DFT results

Formula & Symmetry & System & Functional & Remark & Surface energy σ [J m⁻²] \\
\hline
MgSi$_5$P$_2$(1 1 0) surface & P-4m2 & - & r²SCAN+rVV10 & - & 1.17 \\
Rb2TlP7 & Cc & (11-1) surface & r²SCAN+rVV10 & - & 0.21 \\
Ag2ZnTiTe4 & I-42m & (001) surface & r2SCAN & may be polar & 0.73 \\
Ba$_5$Pd$_6$(0 1 0) surface & Cmmm & - & r2SCAN & - & 0.33 \\
ordered Cs$_2$Te$_{1.5}$S$_{1.5}$(1 1 -1) surface & P2$_1$/m & - & r²SCAN+rVV10 & - & 0.27 \\
BaBe5 & P6/mmm & (10-10) surface & PBEsol & perhaps lowered by a distortion & 0.37 \\
Ir2B & P63/mmc & (10-10) surface & r2SCAN & - & 2.13 \\
PbLaBi3Nb2O11Te & C2/m & (102) surface & r2SCAN & - & 0.73 \\
SrHf(BO$_3$)$_2$(10-14) surface & R-3 & - & r2SCAN & - & 0.89 \\
TlCu$_2$Se$_2$(1 0 3) surface & I4/mmm & - & r2SCAN & - & 0.29 \\
TlSb$_2$O$_6$(1 0 1) surface & P4$_2$/mnm & - & r2SCAN & - & 0.48 \\
PtBe$_3$Al$_2$(0001) surface & R3m & - & r2SCAN & - & 0.33 \\
CuSeF(1 -1 0) surface & P-1 & - & r2SCAN & - & 0.27 \\
Hf$_3$NiO(0 2 3) surface & Cmcm & spin polarisation off & r2SCAN & - & 2.05 \\
(As$_2$)(S$_6$)$_2$(As$_4$O$_6$)$_2$(01-12) surface & R-3m & - & r²SCAN+rVV10 & - & 0.10 \\
HgGaAlSiAs$_4$(1 0 0) surface & I-4 & - & r2SCAN & - & 0.63 \\
LuScO3 & R-3 & (02-21) surface & r2SCAN & - & 1.58 \\
LiNb3O8 & P21/c & (10-2) surface & r2SCAN & - & 0.98 \\
Y$_7$ZrW$_4$N$_{16}$(1 2 1) surface & Pm & - & r2SCAN & - & 1.28 \\
GaAl3As4 & P63mc & (21-30) surface & r2SCAN & - & 0.73 \\
BeMoN$_2$(10-11) surface & P6$_3$mc & - & r²SCAN+rVV10 & may be polar & 2.96 \\
Na$_4$CoGa$_3$O$_8$(11-20) surface & R-3m & spin polarisation off & r²SCAN+rVV10 & - & 2.02 \\
Pt$_2$Al(1 1 0) surface & Fm-3m & - & r2SCAN & - & 1.86 \\
MgGa$_2$Se$_2$Br$_2$(0001) surface & R-3m & - & r²SCAN+rVV10 & - & 0.11 \\
VMo$_4$GeB$_2$(1 1 2) surface & I4/mcm & - & r2SCAN & - & 2.91 \\
Mg$_2$HgCdZn$_2$As$_4$(1 1 2) surface & I4$_1$cd & - & r2SCAN & - & 0.42 \\
Cd$_2$Sb$_2$O$_4$IBr(1 0 2) surface & Pm & - & r²SCAN+rVV10 & - & 0.34 \\
Ag$_2$HfTiO$_2$(AsO$_4$)$_2$(1 0 0) surface & Pna2$_1$ & - & r²SCAN+rVV10 & - & 0.87 \\
CuGaSi$_2$As$_4$(1 1 0) surface & I-4 & - & r²SCAN+rVV10 & may be polar & 0.96 \\
ReAlSi(1 1 0) surface & I4mm & - & r2SCAN & - & 2.36 \\
Ba4Bi2Te & I-42d & (001) surface & r²SCAN+rVV10 & may be polar & 0.64 \\
Ac$_2$Sb$_3$S$_2$(0 1 0) surface & Cmcm & - & r2SCAN & - & 0.10 \\